First-principles data

r2SCAN meta-GGA run on SrIn₂As₂ (101̄0) surface (P6₃/mmc, hexagonal) finished: work function = 3.35 eV
r2SCAN meta-GGA run on ThOsSb₃ (211) surface (Pbcm, orthorhombic) finished: work function = 4.10 eV
r2SCAN+rVV10 run on Cu₃GeS₄ (230) surface (Pmn2₁, orthorhombic) finished: work function = 5.56 eV
r2SCAN meta-GGA run on SrNbO₃ (001) surface (Imma, orthorhombic) finished: work function = 2.83 eV
r2SCAN+D4 run on Zr₂CBr₂ (0001) surface (P3̄m1, trigonal) finished: work function = 4.03 eV
r2SCAN meta-GGA run on V₂Ir₂Ge₉ (010) surface (Imm2, orthorhombic) finished: work function = 4.58 eV
r2SCAN+rVV10 run on AuGa (210) surface (Pnma, orthorhombic) finished: work function = 4.72 eV
r2SCAN meta-GGA run on Zr₂NbC₃ (101̄2) surface (P6₃/mmc, hexagonal) finished: work function = 3.76 eV
r2SCAN meta-GGA run on MoSi₂ (molybdenum disilicide) (Fddd, orthorhombic), (001)-oriented surface finished: work function = 4.15 eV [experimental value: MoSi2 (I4/mmm): work function = 4.73 eV]
r2SCAN meta-GGA run on YB4 (P4/mbm), (221) surface, another cut finished: work function = 3.67 eV [experimental value: YB4 (phase not stated): work function = 3.2 eV (1530 to 1890 K, Richardson value, powder cathode on Ta after conditioning, thermionic emission)]
DFT (PBEsol) run on CuIrTe₂ (011̄2) surface (P3̄m1, trigonal) finished: work function = 4.63 eV
r2SCAN meta-GGA run on CaDy₂Ta₂WN₆ (011) surface (Pnma, orthorhombic) finished: work function = 2.96 eV
r2SCAN meta-GGA run on Sc₂TcNi (211) surface (P4/mmm, tetragonal) finished: work function = 3.26 eV
r2SCAN meta-GGA run on half-Heusler LiAuSb (310) surface finished: work function = 4.36 eV
r2SCAN meta-GGA run on anti-rutile dititanium nitride (110) surface finished: work function = 3.60 eV
r2SCAN meta-GGA run on Na2BaO (P4/nmm), (113) surface finished: work function = 2.31 eV